Calculated properties

Within RPBE, Dy2Co2I (0001) (P6_3/mmc, hexagonal) is found to have an adsorption energy of N by RPBE of -1.50 eV. GdCo2Ni2B (001) (Cmm2, orthorhombic) was studied in DFT-r2SCAN, where its surface energy equals 2.00 J/m2. Within r2SCAN+rVV10, CaCo2P2 (I4/mmm, tetragonal) (NM calculation) is found to have a formation energy of -0.83 eV/atom. Ag40Sb7BS32 (Cm, monoclinic) was studied in r2SCANh, where its calculated band gap with spin-orbit coupling equals 1.57 eV, its density equals 6.07 g/cm³ and its energy above competing phases equals 12 meV/atom. Within DFT-r2SCAN, HfZrIr (010) (Pnma, orthorhombic) (remark: on (010), next to Hf and Zr) is found to have a barrier to splitting adsorbed H2O in r2SCAN of 0.24 eV and a transition-state energy for splitting H2O in r2SCAN of -0.839 eV. Within r2SCAN+rVV10, the (001) surface of CaFeC (P4/nmm) is found to have a surface energy of 0.76 J/m2. Within DFT-r2SCAN, ordered In0.0625Ga1.9375O3 (111) (P1, triclinic) is found to have a surface energy of 1.40 J/m2. Within DFT-r2SCAN, CoAl31O48 (R3, rhombohedral) is found to have a density of 4.06 g/cm³, an energy above competing phases of 4 meV/atom and a cohesive energy of 6.40 eV/atom. Within DFT-HSE06, BiIn3S6 (P2_1/m, monoclinic) is found to have a calculated band gap of 2.34 eV. Within r2SCAN+rVV10, Ta3Al (Cmcm, orthorhombic) is found to have a net magnetic moment of 0.00 μB/atom. Within r2SCAN+rVV10, Sb5Se (Imm2) is found to have a net magnetic moment of 0.00 μB/atom. Ti7Nb8C16Bi (P-1, triclinic) was studied in DFT-PBEsol, where its net magnetic moment equals 0.00 μB/atom. SrPbO2 (P2_1/m, monoclinic) was studied in r2SCAN+rVV10, where its bulk modulus equals 79 GPa. Within r2SCAN+rVV10, Sr2O(CN2) (R-3m) is found to have a net magnetic moment of 0.00 μB/atom. Within the study of a defect (r2SCAN, against HSE06's band edges), interstitial Ca in β-CdP2 (P43212) is found to have a defect's formation energy in mid-gap, under the growth that favours it of 2.04 eV and an interstitial's formation energy in mid-gap, from its element of -0.60 eV. CaPdF6 (R-3) was studied in DFT-r2SCAN, where its density equals 3.82 g/cm³, its energy above competing phases equals -84 meV/atom and its cohesive energy equals 3.94 eV/atom. Measurements on it find a density of 3.81 g/cm³ (LiSbF6 type, X-ray).